1. N replacing O near the interface of an amorphous HfO<sub>2</sub> layer on amorphous InGa<sub>3</sub>Zn<sub>2</sub>O<sub>8</sub>, site in the amorphous InGa<sub>3</sub>Zn<sub>2</sub>O<sub>8</sub> film, 1.5 Å off interface 1, bonds to 2 gallium and 1 hafnium: DFT (r2SCAN) (remark: one site in one model; shallow levels aren't counted; includes a wider rearrangement of the stack; a more oxidized form may be more stable; its depth differs with its charge) q(E<sub>F</sub> = E<sub>VBM</sub>), a-InGa<sub>3</sub>Zn<sub>2</sub>O<sub>8</sub> 5 e, stable defect charge for the Fermi level at the bottom of the conduction band of amorphous InGa<sub>3</sub>Zn<sub>2</sub>O<sub>8</sub> 1 e